DFT results

Compound & Space group & Method & Computed band gap including spin-orbit coupling [eV] \\
\hline
Cs2LiEuI6 & Fm-3m & r2SCAN+rVV10 & 0.00 \\
MgAu3 & P63/mmc, #194 & r2SCAN meta-GGA & 0.00 \\
Sr2Ni3CuSb4 & P-4m2 & r2SCAN meta-GGA & 0.00 \\
Hf6MoZn5 & Cmmm, #65 & r2SCAN meta-GGA & 0.00 \\
BaPtZnIn & R3m, #160 & r2SCAN meta-GGA & 0.00 \\
Sr2Zn6Sn3 & P-62m, #189 & r2SCAN meta-GGA & 0.00 \\
Nb2PdTe6 & C2/m, #12 & HSE06 hybrid DFT & 0.00 \\
TaNiSe5 & Cmcm, #63 & HSE06 hybrid DFT & 0.00 \\
Sc3Pt7Si4 & C2/m & r2SCAN meta-GGA & 0.00 \\
Ta4InSnC2 & P-6m2, #187 & r2SCAN meta-GGA & 0.00 \\
AuBrF & Imma, #74 & HSE06 hybrid DFT & 0.00 \\
Ir3InAl2 & P4/mmm, #123 & r2SCAN meta-GGA & 0.00 \\
CoAsTe & Pmn21, #31 & HSE06 hybrid DFT & 0.00 \\
Ba5PbI4 & I4/m, #87 & HSE06 hybrid DFT & 0.00 \\
Ba2GeSbSe5 & Cmc21, #36 & r2SCAN+rVV10 & 0.00 \\
Sr2La4Bi3N2 & I4/mmm, #139 & r2SCAN+rVV10 & 0.00 \\